First-principles data

We ran PBEsol on BaMg2O3 [Immm] (+0.8% biaxial strain in the (100) plane) and found that its V/N is 13.2 Å³/atom. When Ag2Cu2TiS4 [I-42m] is calculated with PBE0, the theoretical lowest direct band-gap energy E_dir is 3.517 eV, the arithmetic mean of the Voigt and Reuss shear moduli is 22.68 GPa, the aggregate Young's modulus Y (VRH) is 59.94 GPa, the C11 is 93.16 GPa, the C12 is 33.91 GPa and the C13 is 42.06 GPa. We ran LAK on CaNi3Al2 [P6/mmm] and found that its V/N is 15.4 Å³/atom. We ran HSE06 on YCuNiB2C [I-4m2] and found that its theoretical E_gap is 0.00 eV. When CdSiPBi [I2_12_12_1] (+2.4% uniaxial strain along [010]) is calculated with r2SCAN, the total energy per atom referenced to zero strain is 2.459 meV/atom and the axial stress under uniaxial loading (tensile positive) is 1.240 GPa. When Ca4TaNbP6 [C2] is calculated with LDA, the near-Fermi-level density of states (DOS, window half-width ≈ 0.4 eV) is 0.185 states/eV per atom. We ran LDA on ZnHfO3 [R3c] (remark: doubtful: it includes the strain energy of another functional's geometry) and found that its E_f is -3.00 eV atom⁻¹. When HfScB4 [P6/mmm] (1 + 1 superlattice) is calculated with r2SCAN, the E_f is -1.01 eV atom⁻¹.